low-cristobalite SiO$_2$(101) (single-silanol coverage: 4.9 nm⁻²), band of the rock of CH3 bonded to Si (mixed with the antisymmetric Si-C stretch of CH3 bonded to Si; motion of the slab's own bonds; the 3rd highest in wavenumber of 3 such; 2 modes per cell) at the reacting site before the step O-SiMe3* + SiH2Cl2 → O-SiH2Cl* + SiMe3Cl (earlier: SiMe3(NMe2) binds at O-H and loses NMe2 as HNMe2), cell covering 1.6 square nanometres | r²SCAN+rVV10 (remark: not checked against measurements; less sure, as it couples to atoms that were held) | IR band intensity per simulation cell (electric field along the surface normal): 1.8 km/mol
the reaction (CH3)3CNH2* → CH3C(CH2)(CH3)NH2* + H* on Ir(111) precovered with 1.9 hfac per nm², 1.61 nm² cell, hfac: hexafluoroacetylacetonate | r²SCAN+rVV10//rev-vdW-DF2 (remark: the same calculation in rev-vdW-DF2 missed its lab check on clean surfaces' barriers) | activation energy (E$_a$) relative to the adsorbed reactant state: 0.53 eV
AlH3(N(CH3)3) adsorbed on Al-terminated RuAl(100) precovered with 2.5 (EtCp) per nm², 1.61 nm² of surface per periodic cell | rev-vdW-DF2 (remark: the layer rearranges into a higher form than its reference, and a lower one may exist; the search may have missed a lower arrangement of the layer) | sum of net atomic Bader charges over the adsorbate: -0.47 e | change in surface work function after adsorption: -0.43 eV | wavenumber of the stiffest harmonic adsorbate mode: 3069 cm^-1
amorphous Al$_2$O$_3$ bearing 7.2 OH groups per square nanometer, surface Al atom (bonded to 3 O, and to O of the adsorbate; 1.5 Å below the adsorbate-free surface's top heavy atom) beside intact adsorbed Ti(OiPr)4, adsorbate coverage of 0.45 per nm² | r²SCAN ΔSCF on r²SCAN+rVV10 geometries (remark: its lab check passed, but had no case like this; one small patch, and a learned potential made the glass; the surface is metastable, as it has a lower form; a bond of the surface opens) | Al 2p3/2 chemical shift referenced to the substrate's own Al 2p3/2 line: 0.36 eV | initial-state contribution to the Al 2p3/2 core-level shift relative to the substrate peak: 0.23 eV | core-hole screening contribution to the Al 2p3/2 BE shift relative to the substrate signal: 0.13 eV
clean p(2×2)-reconstructed Si$_{0.5}$Ge$_{0.5}$(100) surface with asymmetric dimers, C atom (in C8H13Pt; bonded to H, 2 C and Pt) of reacted Pt(MeCp)Me3 (split into C8H13Pt (on Ge and Si) and CH3 (on Si)), adsorbate coverage of 0.82 per nm² | r²SCAN+rVV10 (remark: one random arrangement of the alloy; other products may be lower) | C-H bond distance: 1.09 Å | shortest C–C bond: 1.41 Å | largest bond length d(C–C): 1.50 Å | C-Pt bond distance: 2.29 Å | height z (z = 0 at the top heavy atom of the adsorbate-free surface): 1.4 Å
H/Si(110) at a coverage of one H on every top-layer Si atom, etch step F(g) → F (on the site's neighbour Si), with the surface's Si-Si (the named bond) parted (the first reaction of F• near the Si-Si chain bond of (*Si)(*SiH)SiF2; once the site has reacted with 1 HF), computational cell spanning 1.25 nm² in the surface plane | HSE06-D3(BJ)//r²SCAN+rVV10 with a ωB97M-V cluster correction (remark: not checked against measurements) | product energy relative to the separated reactants: -3.08 eV
the reaction HCHO* → HCO* + H* on Ru(0001) precovered with 2.9 CH2CHCH2 per nm², 1.02 nm² cell | harmonic transition-state theory on optB88-vdW//rev-vdW-DF2 (remark: the same calculation in rev-vdW-DF2 missed its lab check on clean surfaces' barriers; an adsorbed state may be short-lived) | log10 of the reverse rate constant in s⁻¹ at 300 °C, per site at unit coverages: 8.3
N vacancy decorated with 2 F atoms in the interfacial region of Si$_3$N$_4$ on the polar faces of GaN, interface 1, GaN (0001) (Ga face)/amorphous Si$_3$N$_4$, d = 1.2 Å into the Si$_3$N$_4$ | DFT (r2SCAN) (remark: one site in one model; not checked against measurements) | binding energy (positive if bound) relative to 2 separate atoms of interstitial F 4.7 Å into the amorphous Si3N4 (Fermi level at the VBM of GaN): 5.90 eV | binding energy (positive if bound) relative to 2 separate atoms of interstitial F 4.7 Å into the amorphous Si3N4 (Fermi level at mid-gap of GaN): 4.03 eV | binding energy (positive if bound) relative to 2 separate atoms of interstitial F 4.7 Å into the amorphous Si3N4 (Fermi level at the CBM of GaN): 1.37 eV
AlN, Pt$_{i}$, charge state 0, defect concentration 1×10²⁰ cm⁻³, orientational average | r²SCAN + T-matrix and Boltzmann transport (remark: this method missed its lab check) | phonon thermal conductivity at 300 K including only the defect's force-constant perturbation and not its mass: 143 W m⁻¹ K⁻¹
CoSi [P2$_1$3, No. 198], freestanding 0.62 nm thick membrane with (110) surface orientation, made, N = 12 layers, Si-terminated both sides, cleaved 0.58 Å above the next mixed Co/Si layer, Cl coverage 3.7 nm⁻² (ordered, top face only) | PBEsol on rescaled r²SCAN geometries (remark: functionals differ widely on its moments) | DOS at E$_F$ per conductor atom: 0.612 states/(eV atom)
MgO, nearest-neighbor B$_{Mg}$–N$_{O}$ pair, charge 0, Cs symmetry, local vibrational mode: the 2nd highest of 4 | DFT (r2SCAN) | fraction of the mode's kinetic energy localized on the defect's B atom: 0.72 | KE(O)/KE(mode) for O at 1.47 Å from defect B (higher ratio of 2 such atoms): 0.08 | kinetic energy distribution (KED) fraction for the more weakly contributing of 2 O atoms located 1.47 Å from the defect B: 0.07 | fraction of the mode's kinetic energy localized on the defect's N atom: 0.04 | angle of the mode eigenvector to a ⟨110⟩ axis at the defect's boron atom: 0 °
CO loss from adsorbed Rh(hfac)(CO)$_2$, Rh(hfac)(CO)$_2$* → Rh(hfac)(CO)* + CO*, on Rh(111) at an Al precoverage of 11.4 nm⁻², 1.57 nm² cell, hfac: hexafluoroacetylacetonate | harmonic transition-state theory on r²SCAN+rVV10//rev-vdW-DF2 (remark: the same calculation in rev-vdW-DF2 missed its lab check on clean surfaces' barriers; the surface itself rearranges; it may split as it lands; the layer has a lower arrangement that the search missed; the search may have missed a lower arrangement of the layer; the slab's lower magnetic state isn't used; may be too fast, as any rise to the separated fragments isn't counted) | log10(k$_f$/s⁻¹) at 200 °C: 7.9 | log10(k$_f$/s⁻¹) at 300 °C: 8.7 | log10(k$_f$/s⁻¹) at 400 °C: 9.3
amorphous In-Ga mixed oxide with a molar In-to-Ga ratio of 2:1, In atom (with a share of the trapped electrons; neighbours O at 2.13, 2.19, 2.21 and 2.39 Å; nearest metal Ga at 2.86 Å; 1.9 Å from the defect) at an O vacancy (charge 0; the missing O was bonded to 2 In and 1 Ga; nearest metals Ga at 1.6 Å, In at 1.9 Å, In at 2.6 Å, Ga at 3.1 Å and In at 3.6 Å) | DFT (r2SCAN) (remark: not checked against measurements; a learned potential made the glass; with the core hole its sign may differ) | initial-state In 1s binding energy relative to the average for indium in the defect-free film: 0.40 eV | initial-state contribution to the In 1s binding energy shift, referenced to the same atom with no defect present: 0.31 eV
(CH3)2NNH2 adsorbed on Mo(110) precovered with 1.7 C6H6 per nm², 1.75 nm² cell | RPBE//rev-vdW-DF2 (remark: the same calculation in rev-vdW-DF2 missed its lab check on clean surfaces) | ΔE$_{ads}$ (negative for stable adsorption): 0.00 eV
the gas-phase protolysis Ta(NH2)Cl4 + NH3 → Ta(NH2)2Cl3 + HCl | PBE0-D3(BJ)//ωB97X-D3(BJ) (remark: the same calculation in ωB97M-V missed its lab check on transition metals' reaction enthalpies) | ΔH of reaction at 298 K: 47.2 kJ/mol
amorphous mixed oxide of indium, gallium and zinc in the atomic proportions 3:1:1, In atom (bonded to 5 O; 3.59 Å from the defect) at an O vacancy holding one H (charge -1; as H on metal; the missing O was bonded to 2 In and 2 Zn; nearest metals Zn at 1.7 Å, In at 1.9 Å, Zn at 2.2 Å, In at 2.4 Å and Zn at 3.3 Å) | LAK on r²SCAN geometries (remark: such values missed their lab check, which had only other elements; a learned potential made the glass; it may ionize in a larger cell; metals trap two of the electrons, and in HSE06 such forms are almost never as stable as charge +1) | ¹¹⁵In NMR quadrupolar coupling parameter C_Q: 138 MHz
third transition state in the aqueous cleavage of the Ge-Ge bond of GeH(OH)2-GeH3 (a cluster model of germanium) by OH⁻ with N(CH3)4⁺, 3 further explicit waters, etchant at 1 mol/L, its parts already together, associative path; at this point: H transfer | ωB97M-V/SMD//B3LYP-D4 | net atomic charge of the germanium centre from intrinsic atomic orbitals: 1.45 e | intrinsic atomic orbital (IAO) charge of the departing germanium: -0.07 e
GaP, nearest-neighbor Mg$_{Ga}$–H$_{i}$ pair, charge -1, spin 1/2, about Cs symmetry, nucleus: P with 4 Ga at 2.35 to 2.37 Å, 2.37 Å from the atom with the most spin | hybrid DFT (HSE06) (remark: this charge is never the stable one) | net unpaired spin inside the atomic Voronoi polyhedron: 0.065 electrons | local s-channel spin population (PAW-sphere projection): 0.008 electrons | p contribution to the site's PAW-sphere spin magnetisation: 0.023 electrons | d-orbital spin population in the atom's PAW sphere: 0.004 electrons
zinc-blende GaAs [F-43m], interstitial Ta, charge +2, 3 unpaired electrons, no free-carrier scattering, 1e20 defects/cm³ | HSE06 (partly with r²SCAN force constants) + T-matrix and Boltzmann transport (remark: the same calculation in r2SCAN missed its lab check on dopants that give free carriers; the defect's scattering is probably a little low; leaves out scattering by the defect's spin or reorientation) | average phonon-defect scattering rate at 0.5 THz: 0.089 ns⁻¹ | average phonon-defect scattering rate at 1 THz: 1.9 ns⁻¹ | average phonon-defect scattering rate at 1.5 THz: 16 ns⁻¹ | average phonon-defect scattering rate at 2 THz: 80 ns⁻¹ | average phonon-defect scattering rate at 3 THz: 110 ns⁻¹ | average phonon-defect scattering rate at 4 THz: 28 ns⁻¹
amorphous In-Ga-Zn oxide (In:Ga:Zn = 3:1:2), O atom (bonded to 1 In and 2 Ga; 3.17 Å from the defect) at an O vacancy holding two H (charge +2; as one H on metal and a hydroxyl; the missing O was bonded to 1 In and 2 Zn; nearest metals Zn at 1.9 Å, Zn at 2.0 Å, In at 2.1 Å, In at 3.3 Å and Ga at 3.4 Å) | DFT (r2SCAN) (remark: not checked against measurements; a learned potential made the glass; without the cell's charged background, about 0.2 eV higher per unit of positive charge; with the core hole its sign may differ) | initial-state O 1s binding energy relative to the average for oxygen in the defect-free film: 0.80 eV | initial-state contribution to the O 1s binding energy shift, referenced to the same atom with no defect present: 0.05 eV
PtSe$_2$ monolayer on a polar single-layer CuBiP$_2$Se$_6$ substrate, commensurate √3×√3/1×1 stack, 30° relative rotation, matching strain applied to the polar layer, its dipole moment directed towards PtSe$_2$, which faces its copper side | rev-vdW-DF2 (remark: not checked against measurements) | valence band edge E$_v$ relative to the vacuum above the top surface: -5.657 eV | CBM vs. vacuum (top surface): -4.586 eV
IrSi [Pnma, No. 62], Ta$_{Ir}$ | optB86b-vdW on r²SCAN geometries (remark: not checked against measurements) | Ta impurity formation energy, referenced to bulk Ta and bulk Ir: 0.70 eV
clean wurtzite ZnO(10$\bar{1}$0), surface O atom (bonded to H and 3 Zn; level with the adsorbate-free surface's top heavy atom) beside reacted H2S (split into SH (on Zn) and H (on O)), adsorbate coverage of 0.75 per nm² | PBEsol ΔSCF on r²SCAN+rVV10 geometries (remark: its lab check passed, but had no case like this; other products may be lower) | O 1s core-level binding energy (CLBE, from the surface's pre-adsorption vacuum level, aligned to one measured peak): 537.60 eV | O 1s chemical shift referenced to the substrate's own O 1s line: 1.98 eV
amorphous mixed oxide of indium, gallium and zinc in the atomic proportions 2:3:1, H atom (neighbours Ga at 1.56 Å (which has 3 O); nearest O at 2.25 and 2.35 Å) at interstitial H (charge -1; as H on metal; nearest metals Ga at 1.6 Å, Ga at 2.3 Å, Ga at 2.5 Å, Ga at 2.7 Å and Ga at 3.0 Å) | HSE06 on r²SCAN geometries (remark: such values missed their lab check, which had only other elements; a learned potential made the glass; usually not the lowest form at this charge) | ²H quadrupolar coupling constant (C_Q): 0.077 MHz | η$_Q$: 0.17